DFT results

r2SCAN+rVV10 predicts that Ag2SiS3 (P21/c, no. 14) has a bulk elastic modulus of 47 GPa.

r2SCAN+U+rVV10 predicts that Ni7O8 (Fm-3m) has a bulk elastic modulus of 196 GPa.

r2SCAN predicts that Pr6GeN4 (Cmcm, no. 63) has a bulk elastic modulus of 98 GPa.

r2SCAN gives La2Ni5B4 (C2/m, no. 12) a bulk elastic modulus of 147 GPa.

r2SCAN gives KSr2ScSi2O8 (P-3m1, no. 164) a bulk elastic modulus of 101 GPa.

r2SCAN+U gives Sr16Ni15PdO48 (Cm, no. 8) a bulk elastic modulus of 95 GPa.

r2SCAN predicts that La2MgO2Se2 (P-4m2, no. 115) has a bulk elastic modulus of 69 GPa.

r2SCAN gives Cu4SiP8 (I41/a) a bulk elastic modulus of 97 GPa.

r2SCAN+rVV10 gives HfTa2C3 (Immm, no. 71) a bulk elastic modulus of 314 GPa.

r2SCAN gives Ca2W2N5 (C2/m) a bulk elastic modulus of 133 GPa.

r2SCAN predicts that Bi14Mo5O36 (C2) has a bulk elastic modulus of 73 GPa.

r2SCAN predicts that Al2GeTe (I-42d, no. 122) has a bulk elastic modulus of 56 GPa.

r2SCAN predicts that SrLaCu4 (Pmmm, no. 47) has a bulk elastic modulus of 61 GPa.

r2SCAN gives HfNbAlC (P-3m1, no. 164) a bulk elastic modulus of 162 GPa.

r2SCAN gives LaCu2Sb2 (P4/nmm, no. 129) a bulk elastic modulus of 81 GPa.

r2SCAN predicts that Mg2NiNb2O8 (C2/c, no. 15) has a bulk elastic modulus of 158 GPa.

r2SCAN+rVV10 predicts that defect chalcopyrite CdGa2Te4 has a bulk elastic modulus of 33 GPa.

r2SCAN gives ZnIn2GeN4 (Pmn21, no. 31) a bulk elastic modulus of 154 GPa.

r2SCAN gives CsAuSe2 (P4/mbm, no. 127) a bulk elastic modulus of 22 GPa.

r2SCAN predicts that CrPd23Sb12Te12 (R3) has a bulk elastic modulus of 106 GPa.

r2SCAN predicts that Ir3InGa2 (P4/mmm, no. 123) has a bulk elastic modulus of 224 GPa.

r2SCAN+rVV10 gives ScAlB4 (Cmmm, no. 65) a bulk elastic modulus of 194 GPa.

r2SCAN+rVV10 predicts that AgCuHgSnSe4 (I-4) has a bulk elastic modulus of 58 GPa.

r2SCAN predicts that MgHg2CdSe4 (I-42m, no. 121) has a bulk elastic modulus of 50 GPa.